Simulation summary

Task: estimate the HSE06 result for Sc_Zr-V_O in monoclinic ZrO2 (charge 0, spin 1/2, on the O site with 3 Zr at a mean 2.09 Å, about C1 symmetry, nucleus: Zr with 6 O at 2.04 to 2.26 Å, 3.45 Å from the atom with the most spin) (remark: hardly checked against measurements for such a metal; much of the isotropic part may be the PAW potential's error; the isotropic part is numerically unsure by about 3 MHz; the orbital term is left out, and may be large; the isotropic part lacks core polarization).
Answer: ⁹¹Zr isotropic hyperfine coupling constant -38.8 MHz